{"formula": "Cd2Zn", "sg": "Fm-3m", "case": "(110) surface", "xc": "r2SCAN", "work function [eV]": 4.08}
{"formula": "ScTeBr", "sg": "Pmmn", "xc": "r2SCAN", "bulk modulus [GPa]": 18}
{"formula": "Ti5P3", "sg": "Pnma", "case": "(010) surface", "xc": "r2SCAN", "work function [eV]": 4.01}
{"formula": "Ba12Ir2Au5", "sg": "C2/m", "xc": "Meep, on r²SCAN", "wire-grid extinction ratio at 365 nm [dB]": 11.4, "wire-grid transmittance at 365 nm [%]": 59}
{"formula": "PdNb2O6", "sg": "C2/c", "xc": "r²SCAN+U", "formation energy [eV per atom]": -2.30}
{"formula": "MgCdGe2P4", "sg": "I-4", "case": "wavelength: 213, thickness: 1200, diameter: 40, bias: 3, gap: HSE06, bands: hse06", "xc": "AMSET (on HSE06's bands)", "mobility of electrons in the photodiode [cm²/(V s)]": 534.5, "mobility of holes in the photodiode [cm²/(V s)]": 240.6}
{"formula": "Ca3In2Si3O12 garnet", "xc": "r²SCANh, of the electrons alone, at long wavelengths", "birefringence": 0.000, "refractive index": 1.769, "experimental value": "refractive index = 1.775 (at 589 nm)"}
{"formula": "Pd2CuCd", "sg": "P4/mmm", "case": "gap: HSE06, wavelength: 248, period: 100, width: 30, height: 150", "xc": "PBEsol, with independent particles", "film's refractive index n at 248 nm": 1.58, "film's extinction coefficient k at 248 nm": 1.81}
{"formula": "perovskite LaRhO3", "xc": "r²SCANh", "magnetic moment [μB per atom]": 0.00}
{"formula": "K2Sr2Si2O7(20-21) slab", "sg": "P-31m", "xc": "r2SCAN", "surface energy [J/m²]": 0.79}
{"formula": "YRh2Si(10-10) slab", "sg": "P6_3/mmc", "xc": "r2SCAN", "work function [eV]": 3.75}
{"formula": "calcite-type VBO3", "xc": "r²SCAN+U", "remark": "without scattering by spins", "lattice thermal conductivity along a at 300 K by the Boltzmann equation in r2SCAN+U [W/(m K)]": 32.60, "lattice thermal conductivity along b at 300 K by the Boltzmann equation in r2SCAN+U [W/(m K)]": 32.60, "lattice thermal conductivity along c at 300 K by the Boltzmann equation in r2SCAN+U [W/(m K)]": 31.22, "lattice thermal conductivity in its best direction at 300 K by the Boltzmann equation in r2SCAN+U [W/(m K)]": 32.60, "mean lattice thermal conductivity with one isotope of each element at 300 K by the Boltzmann equation in r2SCAN+U [W/(m K)]": 32.42}
{"formula": "Ti3Al3C", "sg": "Fd-3m", "case": "(311) surface", "xc": "r2SCAN", "surface energy [J/m²]": 1.93}
{"formula": "Bi12ZrO20", "sg": "I23", "xc": "r²SCANh", "theoretical band gap [eV]": 3.42}
{"formula": "Pr3O4I", "sg": "Cmcm", "xc": "HSE06", "remark": "4f levels left out", "theoretical least direct gap [eV]": 5.43}
{"formula": "Ag2ZnSiTe4", "sg": "I-42m", "xc": "strained cells' stresses (r²SCAN+rVV10)", "longitudinal modulus, as AMSET was given it [GPa]": 71}